Calculated properties

Formula & Symmetry & System & Method & Result \\
\hline
trigonal GeHf4S7Se3 & P3m1 & - & r2SCAN+rVV10 & calculated direct band gap 1.044 eV \\
GeH3F & P21/c & - & r2SCAN+D3(BJ) & calculated direct band gap 6.213 eV \\
orthorhombic HCl (hydrogen chloride) & Pnma & - & HSEsol & calculated direct band gap 7.184 eV; harmonic mean of the directional hole effective masses 1.916 mₑ \\
KTlAu2I4 & I222 & -1.2% biaxial strain in the (010) plane & DFT-HSE06 & calculated direct band gap 3.522 eV; harmonic mean of the directional hole effective masses 1.260 mₑ; elastic strain energy 0.455 meV atom⁻¹; average in-plane stress (σxx + σyy)/2 (tensile > 0) -0.139 GPa \\
triclinic C10H12O8 & P-1 & at 6 GPa & DSH & calculated direct band gap 6.629 eV \\
C4Se6 & P21/c & at 2 GPa & SG4 & calculated direct band gap 0.983 eV \\
cubic Ba2UCdO6 & Fm-3m & - & DFT-r2SCAN & calculated direct band gap 2.033 eV \\
hexagonal Na2SeS & P63mc & - & DSH & calculated direct band gap 2.548 eV \\
InAl3AsPSb2 & I212121 & - & HSE12s & calculated direct band gap 1.643 eV \\
In3Al2Sb5 & R3m & - & DFT-HSE06 & calculated direct band gap 0.875 eV; median optical transition energy 3.730 eV \\
Hg2Zn2S3Se & R3m & on the lattice of Cd2Zn2S3Se & DFT-HSE06 & calculated direct band gap 1.213 eV \\
orthorhombic SiTe (silicon monotelluride) & Cmc21 & started as P21 & DFT-HSE06 & calculated direct band gap 1.122 eV \\